Calculated properties

Experimentally, SnPbS2 (Pnma) has an optical gap of 1.05 eV. With hybrid DFT (HSE06), we obtain for SnPbS2 (Pm) a theoretical band gap of 1.04 eV.
Calculations on BeNi2Si (Pmn2_1) with DFT (r2SCAN) yield a theoretical band gap of 0.00 eV.
With hybrid DFT (HSE06), we obtain for Ge2TeS3 (Cmm2) a theoretical band gap of 0.65 eV.
With hybrid DFT (HSE06), we obtain for MgLiGeSe3 (P-31m) a theoretical band gap of 2.58 eV.